formula; method; Pt-O distance (new bond in the first product) [Å]; Pt-O Mayer bond order (new bond in the first product); Hirshfeld charge on the Pt in the first product [e]; H-C distance (new bond in the second product) [Å]; H-C Mayer bond order (new bond in the second product)
gas-phase protolysis Pt(MeCp)(CH3)(OH)2 + H2O → Pt(MeCp)(OH)3 + CH4; ωB97X-D3(BJ); 1.97; 0.78; 0.65; 1.10; 1.00